| formula | symmetry | system | functional | remark | result |
|---|---|---|---|---|---|
| Mg2YSbO6 | R3 | +2.4% shear strain between [0001] and [1-100] | HSE06 | - | mean distance to the nearest neighbour 2.019 Å; shortest distance from Mg to its first shell of neighbours 2.013 Å; longest distance from Mg to its first shell of neighbours 2.258 Å |
| Hf3Pd2Al3 | P-62m | -2% uniaxial strain along [1-100] | r2SCAN+rVV10 | - | density of states within about 0.2 eV of the Fermi level 0.518 states/eV per atom |
| Mg2Be2Zn3S7 | Cm | - | r2SCAN | - | calculated band gap 3.6 eV |
| Y6Sc2O | Fm-3m | - | r2SCAN | - | formation energy -0.7 eV per atom |
| Ti3Si5C8 | P3m1 | - | HSE06 | - | calculated smallest direct gap 1.899 eV |
| Mg4La4Al3CdIn4 | P-43m | - | PET-OMat-S (machine-learned potential) | - | volume 26 Å³ per atom |
| BaCu3O4 | Cmmm | +2.25% uniaxial strain along [001] | r2SCAN | doubtful | magnetic moment 0.1 μB per atom |
| Sc3Ir2Cd3 | P-62m | - | HSE06 | - | lowest optical phonon at the zone centre (negative if imaginary) 71.07 cm⁻¹ |
| Rb2KCu3P2 | R-3m | - | PBEsol | - | static dielectric constant 13 |
| C11b Cr2Al | I4/mmm | at 2 GPa | r2SCAN | - | change in volume -0.978 % |
| LaGaO3 | Imma | - | PBEsol | - | shear modulus (Hill average) 73.06 GPa; Young's modulus (Hill average) 192.9 GPa; Poisson's ratio (Hill average) 0.320; longitudinal speed of sound in a polycrystal 6.159 km/s; transverse speed of sound in a polycrystal 3.166 km/s |
| NbZrN2 | P-6m2 | - | r2SCAN | - | density of states within about 0.2 eV of the Fermi level 0.375 states/eV per atom |